Simulation summary

(10-11)-oriented GST124 surface [R-3m], 3.7 Å film by PBEsol => density of states within about 0.2 eV of the Fermi level 0.507 states/eV per atom